LiBaP (P-6m2)
functional: a thermal average over PBEsol's bands (fitted to HSE06's)
electrons' conductivity mass on HSE06's bands: 0.255 mₑ

Zn2TeS (I-42d)
functional: a thermal average over PBEsol's bands (fitted to HSE06's)
electrons' conductivity mass on HSE06's bands: 0.164 mₑ

Cu2ZnSiTe2S2 (C2)
functional: a thermal average over PBEsol's bands (fitted to HSE06's, with spin-orbit coupling)
electrons' conductivity mass on HSE06's bands: 0.206 mₑ

BaAgSeF (P4/nmm)
functional: a thermal average over PBEsol's bands (fitted to HSE06's)
electrons' conductivity mass on HSE06's bands: 0.345 mₑ